DFT results

## AlCl3 adsorbed on the clean Cu(111) surface, adsorbed as the whole molecule, 1.14 per square nanometre
rev-vdW-DF2 results
shortest bond from adsorbate Al to surface Cu: 2.50 Å

## Al(C2H5)2Cp adsorbed on Al-terminated θ-CuAl2(001)
rev-vdW-DF2 results
shortest bond from adsorbate Al to surface Cu: 2.69 Å
shortest bond from adsorbate Al to surface Al: 2.70 Å
shortest bond from adsorbate C to surface Al: 2.06 Å
longest Al-C bond length within the adsorbate: 2.10 Å
longest C-C bond length within the adsorbate: 1.56 Å